Calculated properties

| Formula | Symmetry | Case | Functional | Result |
|---|---|---|---|---|
| Y4Al4Ge3Si | Amm2 | +2% biaxial strain in the (001) plane | PBEsol | maximum first-shell bond length around germanium 3.067 Å; lattice strain perpendicular to the (001) planes -1.260 % |
| VGeSi | F222 | - | PBE | maximum first-shell bond length around germanium 2.794 Å |
| RuNi3Ge2Si2 | Pm | biaxially strained by -3% in the (001) plane | PBEsol | maximum first-shell bond length around germanium 2.643 Å; lattice strain perpendicular to the (001) planes 3.057 % |
| PtGe2 | Pnnm | - | r2SCAN | maximum first-shell bond length around germanium 2.542 Å |
| ordered Ge0.25Si0.75O2 | C2 | biaxially strained by -1.5% in the (001) plane | PBE | maximum first-shell bond length around germanium 1.755 Å; lattice strain perpendicular to the (001) planes -0.018 % |
| CoNi3GeSi3 | Pm | biaxially strained by +1% in the (010) plane | r2SCAN | maximum first-shell bond length around germanium 2.648 Å; lattice strain perpendicular to the (010) planes -1.617 % |
| ordered PtGe0.5Si0.5 | Pmn21 | biaxially strained by +1.5% in the (010) plane | PBE | maximum first-shell bond length around germanium 3.007 Å; lattice strain perpendicular to the (010) planes -1.662 % |
| ordered Ge0.1Si0.9 | Cm | uniaxially strained by -2% along [010] | PBEsol | maximum first-shell bond length around germanium 2.396 Å; average Poisson strain 0.428 % |
| Ti3MoSi3Ge | Pm | uniaxially strained by -2% along [100] | r2SCAN | maximum first-shell bond length around germanium 2.898 Å; average Poisson strain 0.455 % |
| SnGeO4 | Cmmm | at 2.5 GPa | PBEsol | maximum first-shell bond length around germanium 1.939 Å; relative volume change -1.134 % |
| CoPd3GeSi3 | Pm | +2% biaxial strain in the (001) plane | PBEsol | maximum first-shell bond length around germanium 2.560 Å; lattice strain perpendicular to the (001) planes -2.057 % |
| ordered Ge0.75Si0.25O2 | C2/m | uniaxially strained by -1% along [001] | r2SCAN | maximum first-shell bond length around germanium 1.909 Å; average Poisson strain 0.322 % |
| ordered Si0.5Ge0.5 | Pmma | uniaxially strained by +2.4% along [001] | PBE | maximum first-shell bond length around germanium 2.477 Å; average Poisson strain -0.581 % |
| Li4MgZnSiGeO8 | Pm | at 3 gigapascals | PBEsol | maximum first-shell bond length around germanium 1.769 Å; relative volume change -3.066 % |
| ordered Si0.5Ge0.25Sn0.25 | Cm | biaxially strained by -1% in the (001) plane | PBEsol | maximum first-shell bond length around germanium 2.642 Å; lattice strain perpendicular to the (001) planes 0.419 % |
| Pt2NiGe2 | Amm2 | at 5 gigapascals | PBE | maximum first-shell bond length around germanium 2.709 Å; relative volume change -3.073 % |
| GeSi3 | Fmm2 | -0.5% uniaxial strain along [001] | PBEsol | maximum first-shell bond length around germanium 2.432 Å; average Poisson strain 0.160 % |
| WGeSi | Pm | biaxially strained by +1% in the (001) plane | PBE | maximum first-shell bond length around germanium 2.766 Å; lattice strain perpendicular to the (001) planes -0.346 % |
| ordered GeS0.5Te0.5 | Pm | biaxially strained by -0.8% in the (001) plane | PBE | maximum first-shell bond length around germanium 2.541 Å; lattice strain perpendicular to the (001) planes 0.043 % |
| Ge6STe5 | P1 | +1% biaxial strain in the (001) plane | PBEsol | maximum first-shell bond length around germanium 3.226 Å |
| BaZrGe2 | Pmn21 | - | LDA | maximum first-shell bond length around germanium 3.221 Å |
| Zr4GeSb7 | Pm | -0.8% biaxial strain in the (001) plane | r2SCAN | maximum first-shell bond length around germanium 3.061 Å; lattice strain perpendicular to the (001) planes 0.464 % |
| GeO2 | Cc | biaxially strained by -1.5% in the (001) plane | PBE | maximum first-shell bond length around germanium 1.774 Å; lattice strain perpendicular to the (001) planes 0.693 % |
| PtPdGeSi | P21/m | biaxially strained by -0.5% in the (001) plane | PBE | maximum first-shell bond length around germanium 2.946 Å; lattice strain perpendicular to the (001) planes 0.585 % |
| GeSi2C2Sn | Cm | uniaxially strained by +0.5% along [010] | r2SCAN | maximum first-shell bond length around germanium 2.546 Å; average Poisson strain -0.092 % |
| Co3Pd2Ge2Si3 | Cmmm | at 2 gigapascals | PBEsol | maximum first-shell bond length around germanium 2.628 Å; relative volume change -2.489 % |
| PdNiGeSi | Pmn21 | - | PBEsol | maximum first-shell bond length around germanium 2.795 Å |
| CoCuGe2 | Pmn21 | +1% biaxial strain in the (100) plane | PBEsol | maximum first-shell bond length around germanium 2.835 Å; lattice strain perpendicular to the (100) planes -1.338 % |
| GeSc2SeTe3 | Imm2 | uniaxially strained by +3% along [010] | LDA | maximum first-shell bond length around germanium 3.027 Å; average Poisson strain -0.294 % |
| RuCoNi2Ge4 | Pm | biaxially strained by -1.5% in the (001) plane | PBEsol | maximum first-shell bond length around germanium 2.793 Å; lattice strain perpendicular to the (001) planes 1.156 % |
| HfGeZr2O8 | P1 | - | PBE | maximum first-shell bond length around germanium 1.940 Å |
| PdNiGe2 | P21/m | +1.5% biaxial strain in the (010) plane | PBEsol | maximum first-shell bond length around germanium 2.770 Å; lattice strain perpendicular to the (010) planes -2.240 % |